First-principles data

[HSE03] indium antimonide (InSb), (110)-oriented surface, 11.5 Å slab: EA = 3.77 eV; vs experimental value: electron affinity = 4.59 eV (single crystal, (110) face, photoelectric threshold minus gap)